With optB88-vdW//r2SCAN+rVV10, we obtain for the reaction Mo(PhEt)2 → C16H19Mo* + H* (by C-H scission; Mo(PhEt)2 = bis(ethylbenzene)molybdenum) on pristine Ru(0001) (supercell area of 1.01 nm²) (remark: not checked against measurements; a structure isn't fully relaxed) a ΔE_rxn (separated reactants → adsorbed products, surface annealed) of -3.25 eV.